DFT results

Q: What does HSE06 give for Y_Al-N_i in w-AlN (charge +1, spin 1, about C1 symmetry, nucleus: N with 4 Al at 1.84 to 1.91 Å, 2.89 Å from the atom with the most spin)?
A: The principal ¹⁴N hyperfine value (smallest in size) is 1.74 MHz, the principal ¹⁴N hyperfine value (middle in size) is 1.76 MHz, the principal ¹⁴N hyperfine value (largest in size) is 4.32 MHz and the core-polarization part of the isotropic ¹⁴N hyperfine coupling is -0.69 MHz.

Q: What does LAK ΔSCF on r²SCAN geometries give for a Ga atom (neighbours O at 1.88, 1.93, 1.96 and 2.00 Å; H at 1.72 and 1.91 Å; nearest metal Zn at 2.97 Å; 1.7 Å from the defect) at an O vacancy holding two H (charge 0; as two H on metals; the missing O was bonded to 2 Ga and 1 Zn; nearest metals Ga at 1.7 Å, Zn at 1.8 Å, Ga at 2.1 Å, Ga at 3.0 Å and Ga at 3.3 Å) in non-crystalline Ga-Zn oxide of metal composition Ga:Zn = 2:1 (remark: not checked against measurements; a learned potential made the glass)?
A: The core-level Ga 2p binding-energy shift (relative to its element's mean in the defect-free film) is -0.23 eV.

Task: estimate the r2SCAN result for Be_Ga-Si_Ga in monoclinic Ga2O3 (charge 0, at a 4-fold site of Ga, C1 symmetry, local vibrational mode: the highest of 4, mainly a stretch of O-Si) (remark: its lab check passed, but had no case like this).
Answer: isotope shift of the harmonic wavenumber (³⁰Si in place of ²⁸Si at the defect's Si) -12.2 cm-1 and isotope shift of the harmonic wavenumber (¹⁸O in place of ¹⁶O at an O 1.64 Å from the defect's Si) -16.8 cm-1

Task: estimate the HSE06 result for H on Sb's site in Al8SbAs7 [F-43m] (an ordered alloy).
Answer: distance from the H atom to its nearest neighbour, Al (charge +2) 1.91 Å, displacement of the H atom from the lattice site (charge +2) 0.91 Å, distance from the H atom to its nearest neighbour, Al (charge 0) 1.67 Å, displacement of the H atom from the lattice site (charge 0) 1.32 Å, distance from the H atom to its nearest neighbour, Al (charge -2) 1.63 Å and displacement of the H atom from the lattice site (charge -2) 1.33 Å

Task: estimate the r²SCAN+rVV10 result for an unsupported (101) nanosheet comprising 5 cationic layers of t-Hf0.5Zr0.5O2 (P42/nmc) (indexed on a 3.6 × 3.6 × 5.2 Å cell, Hf and Zr in alternate planes, with 4 × (O replaced by NH) on each face per 45 Å² cell) (remark: not checked against measurements).
Answer: polar displacement of the cations relative to the anions in the film's middle (in-plane magnitude) 0.076 Å

Task: estimate the RPBE//rev-vdW-DF2 result for the reaction Rh(EtCp)(chd)* → Rh(cyclo[CH2CHCHCHCHCH])(EtCp)* + H* on Rh(100) (chd: 1,3-cyclohexadiene) (remark: this method puts whole depositions too far uphill; an adsorbate's ring lies on the surface, and has nearly left its metal).
Answer: reaction energy (each species adsorbed separately) -2.00 eV

Task: estimate the LDA result for Pca21 HfO2 with Se replacing 3.12% of the anions (stress-free, Hf32O62Se2 cell, lowest unconstrained path found for polarization reversal in 32 formula units) (remark: not checked against measurements; the path passes a structure below both polar states).
Answer: switching barrier 29.3 meV per formula unit

Task: estimate the HSE06 result for B_Ga-Fe_Ga in alpha-GaN (charge 0, spin 5/2, about C1 symmetry, nucleus: Ga with 4 N at 1.95 to 1.96 Å, 3.24 Å from the atom with the most spin) (remark: the isotropic part lacks core polarization).
Answer: principal ⁶⁹Ga hyperfine value (smallest in size) 4.49 MHz, principal ⁶⁹Ga hyperfine value (middle in size) 5.18 MHz and principal ⁶⁹Ga hyperfine value (largest in size) 7.65 MHz

Task: estimate the r²SCAN+rVV10 result for (Zn, Zr) co-doped layered hexagonal GaN with 8.33% Zn and 8.33% Zr on the cation sites, layers held flat (clamped to the wurtzite phase's (0001) plane at -2% biaxial strain, one quasi-random Ga40Zn4Zr4N48 cell) (remark: not checked against measurements).
Answer: lattice constant a 3.159 Å and lattice constant c 5.248 Å

Q: What does RPBE//rev-vdW-DF2 give for (CH3)3CNH2(ads) on CO-precovered Mo(110) with a CO areal density of 10.7 × 10^14 cm⁻² (1.12 nm² cell) (remark: the same calculation in rev-vdW-DF2 missed its lab check on clean surfaces; it binds differently on the clean surface)?
A: The change in adsorption energy from the clean surface (positive if weaker) is 0.40 eV.

Task: estimate the PBE0-D3(BJ) on r²SCAN+rVV10 geometries result for one NH3 molecule in amorphous SiOₓ with x = 1.75 (modelled as Si40O70) (at one cell's lowest site, centred 2.69 Å from the nearest atom of the undisturbed glass, closest contact N to Si 2.46 Å) (remark: not checked against measurements; the glass is a bond-switching model).
Answer: solution energy (from the free gas, negative if bound) -0.68 eV

Q: What does optB88-vdW//rev-vdW-DF2 give for the Ir(acac)(CO)2 adsorbate on iridium (211) with an Si precoverage of 2.2 per nm² (1.82 nm² cell, acac: acetylacetonate) (remark: the same calculation in rev-vdW-DF2 missed its lab check on clean surfaces; it binds differently on the clean surface)?
A: The change in adsorption energy from the clean surface (positive if weaker) is 0.93 eV.

Task: estimate the r2SCAN result for Nb_Ti in AlTi2N [P6_3/mmc].
Answer: Bader charge of Nb 0.75 e, magnetic moment of Nb 0 μB, relaxation volume 2.0 Å³, shortest Nb-N distance 2.16 Å and shortest Nb-Al distance 2.80 Å

Task: estimate the r²SCAN with HSE06 band edges + a polaron self-interaction correction result for B_La in rhombohedral AlLaO3 [R-3c] (remark: a lower state may be missing).
Answer: zero phonon line (electron capture at charge +1) 4.62 eV, relaxation energy (electron capture at charge +1) 1.08 eV, mean phonon energy (electron capture at charge +1) 61 meV, lower bound on the Huang Rhys factor (electron capture at charge +1) 17.7, classical barrier to nonradiative capture (electron capture at charge +1) 2.92 eV and emission width at 300 K (electron capture at charge +1) 0.66 eV

Q: What does r²SCAN+rVV10 give for one Kr atom in SnO2 with an amorphous structure (at one cell's lowest site, centred 2.69 Å from the nearest atom of the undisturbed glass, closest contact Kr to O 2.83 Å, at rest) (remark: a learned potential made the glass)?
A: The harmonic wavenumber of the guest with the glass held still (highest mode) is 150 cm-1, the harmonic wavenumber of the guest with the glass held still (2nd highest mode) is 90 cm-1 and the harmonic wavenumber of the guest with the glass held still (3rd highest mode) is 50 cm-1.

Q: What does B3LYP-D4/C-PCM with no outer waters give for [Pb(CH2N5)2(H2O)3] in aqueous solution (roughly square pyramidal, singlet, ligand bound by 2 ring N; ligand, in any protonation state: 5-aminotetrazolate)?
A: The highest harmonic wavenumber is 3814 cm-1.

Q: What does r²SCAN molecular dynamics give for the recoil ejection of Br from the surface of HBr-dosed clean amorphous InGaZnO4, 3.4 HBr/nm² (kick along the outward normal to the Br atom, which has 1 Br-In bond to the surface and is outermost, 1.16 nm² cell at 0 K, one trajectory after a recoil of 4.614 eV) (remark: the fragment may still share charge with the slab where its flight was stopped; a learned potential made the glass)?
A: The gain in potential energy (at 16.3 fs) is 0.48 eV, the gain in potential energy (at 32.8 fs) is 1.17 eV, the gain in potential energy (at 50.8 fs) is 1.77 eV, the gain in potential energy (at 73.3 fs) is 2.31 eV, the gain in potential energy (at 97.3 fs) is 2.71 eV and the gain in potential energy (at 124.3 fs) is 2.98 eV.

Task: estimate the PBE0-D3(BJ)//ωB97X-D3(BJ) result for the reactant complex of the gas-phase protolysis Cu(hfac)(vtms) + N2H4 → Cu(NH2NH)(vtms) + Hhfac (singlet; Hhfac: hexafluoroacetylacetone (enol), hfac: hexafluoroacetylacetonate, vtms: vinyltrimethylsilane, SiC5H12) (remark: not checked against measurements).
Answer: enthalpy at 298 K relative to the separated reactants -56.2 kJ/mol

Q: What does DD-r²SCAN give for Se_As-V_As in cubic GaAs (net spin 1 μB at charge +1 and 0 μB at charge 0) (remark: one charge is never the lowest (negative U); other motions may carry the capture; one vibration describes it poorly; from an extrapolated curve; such barriers missed their lab check, and real ones can be far lower)?
A: The Marcus capture barrier (electron capture at charge +1) is 0.17 eV.

Task: estimate the ωB97X-D3(BJ) result for the reactant complex of the gas-phase protolysis MoCl4 + CH3SH → Mo(CH3S)Cl3 + HCl (triplet).
Answer: H-Cl distance (bond that the reaction forms) 3.15 Å and H-Cl Mayer bond order (bond that the reaction forms) 0.00

Task: estimate the harmonic transition-state theory on RPBE//rev-vdW-DF2 result for the reaction SiH3CH3* → CH3* + SiH3* on Co/Si-terminated CoSi2(110) (remark: it probably has a faster way to split; only an estimate, as no saddle converged).
Answer: log10 of the backward rate constant in s⁻¹ (300 °C, per site at unit coverages) 0.7 and log10 of the reaction probability per collision from the gas (300 °C) -13.2

Task: estimate the HSE06 on r²SCAN geometries result for an O atom (bonded to 3 In; 3.46 Å from the defect) at interstitial H (charge +1; as a hydroxyl; nearest metals In at 2.6 Å, In at 2.8 Å, In at 2.9 Å, In at 2.9 Å and In at 3.1 Å) in non-crystalline In-Zn oxide of metal composition In:Zn = 5:1 (remark: such values missed their lab check; a learned potential made the glass).
Answer: quadrupole coupling C_Q of ¹⁷O 5.45 MHz

Q: What does PBEsol ΔSCF on r²SCAN+rVV10 geometries give for a Zr atom (bonded to 4 N, and to O of the surface) of intact adsorbed Zr(NMe2)4 on dehydrated amorphous SiO2 with strained, exposed Si sites and 1.4 free OH/nm² (coverage 0.69 per nm²) (remark: not checked against measurements; one small patch, and a learned potential made the glass; the surface is metastable, as it has a lower form; less sure for a transition metal in a compound)?
A: The core-level Zr 3d5/2 binding-energy shift (relative to Zr bonded to 4 N in gaseous Zr(NMe2)4) is 1.90 eV.

Task: estimate the r²SCAN with half a core hole result for an O atom (neighbours In at 2.09 Å (which has 5 O), In at 2.10 Å (5 O), In at 2.13 Å (5 O), In at 2.26 Å (5 O); 2.72 Å from the defect) at an O vacancy (charge 0; the missing O was bonded to 3 In and 2 Zn; nearest metals In at 1.5 Å, In at 2.3 Å, In at 2.4 Å, Zn at 2.4 Å and Zn at 2.5 Å) in In-Ga-Zn oxide (amorphous, 4:1:1 metal atomic ratio) (remark: such values missed their lab check; a learned potential made the glass).
Answer: shift of the onset of the O K-edge absorption (relative to the same atom without the defect) -0.35 eV and shift of the centroid of the O K-edge absorption (relative to the same atom without the defect) -0.14 eV